[DFT (r2SCAN)] monoclinic Al3Ti8 (space group C2/m, No. 12): formation energy = -0.28 eV/atom